a-InGaZnO4 model prepared by cooling at 3 K/ps, O atom (bonded to 1 In, 1 Ga and 1 Zn; 3.26 Å from the defect) at interstitial H (charge -1; as H on metal; nearest metals Zn at 1.8 Å, Zn at 2.0 Å, Ga at 2.0 Å, Ga at 2.8 Å and Zn at 3.1 Å) by HSE06 on r2SCAN geometries (remark: such values missed their lab check; a learned potential made the glass; usually not the lowest form at this charge) => quadrupole coupling C_Q of ¹⁷O 5.97 MHz